Calculated properties

AgSe3I (Pmna) / HSE06 / calculated band gap: 2.21 eV
Tl3TaTe4 (I-43m) / r²SCAN+rVV10 / net magnetic moment: 0.00 μB/atom
CsTl2F3 (P3_1) / r2SCAN / formation energy: -2.17 eV/atom
KHgAs (P6_3/mmc) / HSEsol / density: 5.95 g/cm³ / energy above competing phases: -61 meV/atom
Fe2NiPt2 (Imm2) / r2SCAN / density: 14.00 g/cm³ / cohesive energy: 5.34 eV/atom / states at Fermi level: 0.642 per eV per atom
orthorhombic neodymium cobaltite (Pnma) / PBE / density: 7.51 g/cm³ / energy above competing phases: 7 meV/atom; vs experiment: density 7.738 g/cm³ (perovskite, from unit-cell volume)
BaAu2Se2 (C2/m) / r2SCAN / volume: 27.9 Å³/atom
GeAs2Te4 (R3m) / vdW-DF3-opt2 / density: 6.41 g/cm³ / energy above competing phases: 67 meV/atom / states at Fermi level: 0.09 per eV per atom; vs experiment: GeAs2Te4 (trigonal, R-3m): density 6.26 g/cm³ (X-ray density)
TiP-type zirconium monoarsenide / the RPA on formation and cohesion (on PBEsol's orbitals) / cohesive energy by the RPA: 5.66 eV per atom
LiAgCl2 (P6_3mc) / r2SCAN / calculated band gap: 3.24 eV
CsLiFe2S4 (Cm) / a study of an altermagnet's splitting in HSE06 (with r²SCAN's k-mesh correction) / mean altermagnetic splitting in HSE06: 0.122 eV
UPt2Ge2 (P4/nmm) / PBEsol / largest atomic moment: 2.16 μB / magnetisation: 0.00 T / size of the spin polarisation at Fermi level: 0.0 % / lead of parallel spins over the best other order: -18 meV per magnetic atom
Cs2NiI6 (Fm-3m) / r²SCAN+rVV10 / volume: 38.6 Å³/atom
Na2AgBi (Cmcm) / r²SCAN+rVV10 / shear modulus: 15.3 GPa / Young's modulus: 38.2 GPa
zinc-blende CdS (F-43m) / HSE06 / calculated least direct gap: 2.14 eV; vs experiment: band gap 2.4 eV (sphalerite)
RbMnHfF7 (Cmcm) / r²SCAN+U (remark: the magnetic order is undecided) / net magnetic moment: 0.50 μB/atom
La2Sb (I4/mmm) / r2SCAN / density: 6.70 g/cm³ / energy above competing phases: -33 meV/atom / cohesive energy: 4.55 eV/atom / states at Fermi level: 0.89 per eV per atom; vs experiment: density 6.87 g/cm³ (298 K, X-ray density)
NaCo3O4 (I-42m) / r²SCAN+U / net magnetic moment: 0.25 μB/atom
NdBiOSe2 (P4/nmm) / optB86b-vdW (remark: 4f moments left out) / net magnetic moment: 0.00 μB/atom
ilmenite-type TiSnO3 (R-3) / r²SCANh / formation energy: -2.56 eV/atom
SrAu2Si2 (I4/mmm) / r2SCAN / net magnetic moment: 0.00 μB/atom
Rb2CuMnCl6 (Cmcm) / r²SCAN+U+rVV10 / volume: 23.7 Å³/atom
Ba2HfZrTe6 (Pmc21) / r²SCAN+rVV10 / net magnetic moment: 0.00 μB/atom
MgCd2WO6 (R3) / r²SCANh / calculated least direct gap: 4.28 eV / density: 7.28 g/cm³ / energy above competing phases: 20 meV/atom
KPdCrF6 (R3) / r2SCAN / net magnetic moment: 0.56 μB/atom
magnetite (Fe3O4) (Fd-3m) / PBE / net magnetic moment: 0.57 μB/atom; vs experiment: saturation moment per atom 0.6 μB (spinel, from saturation magnetisation)
vanadium pentoxide (V2O5) (P-3m1), NM calculation / r2SCAN / formation energy: -2.42 eV/atom; vs experiment: V2O5 (orthorhombic, Pmmn): formation enthalpy -1551 kJ/mol (298 K)
Pt3Ga4Sn3 (Im-3m) / r2SCAN / net magnetic moment: 0.00 μB/atom
NaCu6As3 (Cm) / r2SCAN / volume: 16.9 Å³/atom
Ca8Mg7Ni2 (I4/mmm) / r2SCAN / volume: 28.9 Å³/atom
trirutile LiTaWO6 / r2SCAN / density: 7.56 g/cm³ / energy above competing phases: 8 meV/atom / cohesive energy: 6.50 eV/atom
As2PoTe2 (C2/m) / r²SCAN+rVV10 / formation energy: 0.02 eV/atom